crystal	symmetry	case	functional	electron affinity (EA) [eV]
lead oxide PbO₂	Pnnm	(100) face, film 12.5 angstroms in thickness	GGA-PBEsol	7.38